[HSE06+D3(BJ)] trigonal S4Se2Zr3 (P-3m1): theoretical largest gap near EF = 1.278 eV, theoretical energy gap between occupied and unoccupied states = 1.278 eV
[r²SCAN] monoclinic GeHfO8Sn2 (Cm): theoretical largest gap near EF = 3.115 eV, theoretical energy gap between occupied and unoccupied states = 3.115 eV
[DD-RSH-CAM] orthorhombic InK3P2 (Ibam), Ga atom occupying an In lattice site, 25% Ga doping (remark: doubtful: differences from other cells or methods may come from unequal k-meshes, smearings or other settings): theoretical largest gap near EF = 1.833 eV, theoretical energy gap between occupied and unoccupied states = 1.833 eV
[r2SCAN+D3(BJ)-ATM] orthorhombic CuO3Y (Pbcm), S atom occupying an O lattice site (next to 2 Cu), 1 out of 24: theoretical largest gap near EF = 1.138 eV, theoretical energy gap between occupied and unoccupied states = 1.138 eV
[DD-RSH-CAM] monoclinic AgF6V (C2/m), neutral vanadium vacancy defect, 32-site supercell (remark: doubtful: the run may have ended in a false, metastable or unconverged electronic or spin state): theoretical largest gap near EF = 3.270 eV, theoretical energy gap between occupied and unoccupied states = 3.270 eV, M_tot per cell = 3 μB, largest atomic spin magnetic moment = 0.840 μB
[HSE] Zn4STe3 (Amm2), Se substituting for Te (site 1 of 2), 1 in 12: theoretical largest gap near EF = 1.474 eV, theoretical energy gap between occupied and unoccupied states = 1.474 eV
[r2SCAN+rVV10] 4H-SZn (P6_3mc): theoretical largest gap near EF = 2.741 eV, theoretical energy gap between occupied and unoccupied states = 2.741 eV; vs measured: band gap = 3.85 eV (4H)
[HSE] tetragonal Ca3MgO4 (P4/mmm), neutral Ca vacancy defect (site 2 of 2), 32-site supercell: theoretical largest gap near EF = 3.920 eV, theoretical energy gap between occupied and unoccupied states = 0.000 eV, M_tot per cell = 2 μB, largest atomic spin magnetic moment = 0.693 μB